We ran PBEsol on NbTl2FrSe3S (Cm, no. 8) and found that its mean electronic relative permittivity is 6.736 and its long-wavelength refractive index (mean over directions) is 2.595.
When ordered Hg0.8Cd0.2Se0.4Te0.6 (Imm2, no. 44) is calculated with r2SCAN+SOC (remark: doubtful: it includes the strain energy of another functional's geometry), the energy of formation is -0.32 eV/atom.
We ran LAK on ordered Mg0.5Zn0.5S (Pmc2_1, no. 26) (remark: doubtful: it includes the strain energy of another functional's geometry) and found that its energy relative to the R3m structure is -3.37 meV/atom.
We ran HSE06 on FeLa2Ba (R3m, no. 160) and found that its calculated band gap is 0.00 eV.
In experiments on Ta2O5 (phase not stated), the thermal conductivity is 0.12 W/(m K) (cross-plane, 0.5-2.0 um sputtered film on silicon). We ran PBEsol on Ta2O5 (Cmmm, no. 65) and found that its mean lattice thermal conductivity at 300 K is 12.70 W/(m K) and its mean lattice thermal conductivity at 300 K with a single isotope of each element is 12.71 W/(m K).
When NbV (Cmmm, no. 65) (on the lattice of TaNb) is calculated with PBEsol, the density of states within about 0.2 eV of the Fermi level is 1.998 states/eV per atom and the mean Fermi velocity is 3.488 10⁵ m/s.
We ran HSE06 on PtCaGe (P6_3/mmc, no. 194) and found that its density of states within about 0.2 eV of the Fermi level is 0.457 states/eV per atom.
When L12 Pd3V (+2.4% biaxial strain in the (111) plane, other dimensions held) is calculated with WC (remark: not the ground state), the density of states within about 0.2 eV of the Fermi level is 1.272 states/eV per atom, the mean Fermi velocity is 2.105 10⁵ m/s, the spin polarisation near the Fermi level is 86.55 % and the largest spin moment on one atom is 1.415 μB.
When KSiH3 (P2_1/m, no. 11) (on the lattice of RbSiH3) is calculated with r2SCAN, the mean distance to the nearest neighbour is 1.816 Å and the mean distance from the K site to its 9 nearest neighbours is 3.003 Å.
When NiPt2Fe (P4/mmm, no. 123) (-2.25% uniaxial strain along [001]) is calculated with r2SCAN+SOC, the net moment is 1.27 μB/atom.
We ran PBEsol on HfPS (P4/nmm, no. 129) and found that its elastic constant C33 is 208.6 GPa, its elastic constant C44 is 70.19 GPa, its Drude plasma energy (mean over directions) is 5.185 eV, its Drude plasma energy (in the basal plane) is 6.149 eV, its Drude plasma energy (along c) is 2.238 eV and its resistivity times mean free path, ρλ (mean over directions) is 14.89 10⁻¹⁶ Ω m².
We ran PBEsol on LaNa2AgI6 (R3, no. 146) (on the lattice of KNa2LaI6) and found that its lowest optical phonon at the zone centre (negative if imaginary) is 20.26 cm⁻¹, its mean electronic relative permittivity is 3.830, its long-wavelength refractive index (mean over directions) is 1.957 and its birefringence (extraordinary less ordinary index) is -0.151.
When cristobalite-type PNO (I2_12_12_1, no. 24) is calculated with LDA, the volume is 12.3 Å³/atom.
In experiments on MgF2 (P42/mnm), the band gap is 12.2 eV. When α-PbO2-type MgF2 is calculated with HSE06, the calculated band gap is 9.71 eV.
When Mg3GeSe4 (I-42m, no. 121) (on the lattice of Mg3SnSe4) is calculated with LDA, the calculated band gap is 1.28 eV.
When Ag2ScSb (P4/mmm, no. 123) is calculated with PBEsol, the bulk modulus is 91 GPa.
When CuTiZr4 (P4/mmm, no. 123) is calculated with HSE06 (remark: doubtful: it includes the strain energy of another functional's geometry), the energy of formation is 0.02 eV/atom.
We ran PBEsol on ordered Zn0.25Cd0.75S0.25Te0.75 (Cm, no. 8) and found that its volume is 29.9 Å³/atom.
We ran HISS on Hg3S2Se (Imm2) and found that its volume is 26.5 Å³/atom.
We ran HSE06 on Co5TiS6 (P-31m, no. 162) and found that its density of states within about 0.4 eV of the Fermi level is 0.525 states/eV per atom and its highest zone-centre vibration of the computed cell is 403.3 cm⁻¹.
As measured, WTe2 (orthorhombic, Pmn21) has a density of 9.43 g/cm³ (298 K). We ran r2SCAN+rVV10 on 2H-WTe2 and found that its lattice constant a is 3.545 Å, its lattice constant c is 14.24 Å, its density is 9.405 g/cm³, its mean distance to the nearest neighbour is 2.726 Å, its shortest distance from Te to its first shell of neighbours is 2.726 Å and its longest distance from Te to its first shell of neighbours is 2.726 Å.
When InAuIrHf (F-43m, no. 216) is calculated with LDA, the volume is 17.4 Å³/atom.
We ran PBEsol on Rh2ZrSc (Fm-3m, no. 225) and found that its volume is 16.7 Å³/atom.
We ran HSE06 on PbS2 (Pnnm, no. 58) and found that its calculated band gap is 1.19 eV.